We ran r²SCAN on the silicon–nitrogen complex (Si_In–N_O) in c-In2O3 (charge +4, C1 symmetry, atom: the defect's Si, with 3 O and 1 N as neighbours) (remark: the defect has a further local mode, which wasn't calculated) and found that its on-site force constant (stiffest axis, with all other atoms held) is 51.6 eV/Å², its on-site force constant (middle axis, with all other atoms held) is 38.9 eV/Å² and its on-site force constant (softest axis, with all other atoms held) is 37.1 eV/Å².
When the oxygen–boron complex (O_As–B_Ga) in zinc-blende AsGa (charge -1, Cs symmetry, atom: the defect's B, with 1 O and 2 As as neighbours) is calculated with r²SCAN, the on-site force constant (stiffest axis, with all other atoms held) is 44.7 eV/Å², the on-site force constant (middle axis, with all other atoms held) is 11.1 eV/Å² and the on-site force constant (softest axis, with all other atoms held) is 5.71 eV/Å².